DFT results

compound  system  functional  remark  result
bare TiN(100)  reaction [C2H5S2]* + Ru(EtCp)2 → EtCp* + [C2H5S2]Ru(EtCp)* (Ru(EtCp)2 = bis(ethylcyclopentadienyl)ruthenium) at a full inhibitor layer of 1,2-ethanedithiol (bound by ethanedithiol → C2H5S2* + ½ H2; 3.4 per nm²), less one molecule per cell,, 1.78 nm² cell  optB88-vdW//r2SCAN+rVV10  not checked against measurements; other bonds change too; the reference layer relaxed to a lower form  adsorbed-product state energy with respect to the isolated reactants -0.04 eV
a-HfO2 slab with 6.7 surface OH per nm²  reaction O-H* + HfCp(OMe)3 → O-Hf(OMe)3* + CpH (HfCp(OMe)3 = (cyclopentadienyl)trimethoxohafnium) at a full inhibitor layer of butanethiol (bound by BuSH + OH* → C4H9S* + H2O; 3.3 per nm²), less one molecule per cell,, 1.19 nm² supercell  optB88-vdW//r2SCAN+rVV10  not checked against measurements; one patch of a glass that a learned potential made  ΔE‡ relative to the separated reactants -0.40 eV; Ea from the adsorbed state 1.22 eV; ΔETS, inhibited minus uninhibited surface, each at its best site 1.23 eV; adsorbed-product state energy with respect to the isolated reactants -1.24 eV; overall energy change of reaction from isolated reactants to isolated products -0.81 eV
bare W(110)  reaction SiH3(NiPr2) → SiH2(NiPr2)* + H* (SiH3(NiPr2) = (diisopropylamino)silane) at a full inhibitor layer of aniline (bound by aniline → C6H6N* + ½ H2; 2.7 per nm²), less one molecule per cell,, 1.48 nm² cell, gas at 10 Pa  transition-state theory on r2SCAN+rVV10  not checked against measurements; assumes that the H is carried off; with estimated vibrations  lg(r_net / s⁻¹) per site, competing pathways excluded, T = 150 °C 4.3; lg(r_net / s⁻¹) per site, competing pathways excluded, T = 250 °C 4.3; lg(r_net / s⁻¹) per site, competing pathways excluded, T = 350 °C 4.3
bare Ru(0001) slab  reaction Hf(NMe2)4 → C8H23HfN4* + H* (by C-H scission; Hf(NMe2)4 = tetrakis(dimethylamido)hafnium) at a full inhibitor layer of (dimethylamino)dimethyl(octyl)silane (bound by SiMe2(nOct)(NMe2) → SiC12H28N* + ½ H2; 1.9 per nm²), 1.57 nm² supercell  r2SCAN+rVV10  may include the layer's own decomposition  QTAIM charge of the reacting Ru atom at the transition state 0.06 e
α-cristobalite SiO2(101) with 4.9 single silanols per nm²  reaction O-H* + MoCl5 → O-MoCl4* + HCl at a full inhibitor layer of (dimethylamino)trimethylsilane (bound by SiMe3(NMe2) + H* → SiC3H9* + C2H7N; 2.5 per nm²), 1.63 nm² cell, gas at 10 Pa  transition-state theory on rev-vdW-DF2//r2SCAN+rVV10  not checked against measurements; with estimated vibrations  Arrhenius activation energy of the reaction from the adsorbed state at 400 °C 1.86 eV; common logarithm of the forward reaction rate coefficient (per second, from the adsorbed state) at 400 °C -3.2; base-10 logarithm of the reverse rate coefficient in s⁻¹ at 400 °C 9.0; log10 of the reaction probability per surface collision at 400 °C -17.7
bare Cu(111) slab  TiI4 adsorbed on a full inhibitor layer of aniline (bound by aniline → C6H6N* + ½ H2; 5.4 per nm²), less one molecule per cell,, in-plane cell area 1.48 nm², pressure of the gas 10 Pa  transition-state theory on r2SCAN+rVV10  not checked against measurements; with estimated vibrations  log10 of the equilibrium fractional coverage by the intact molecule at 400 °C, ignoring reactions -11.0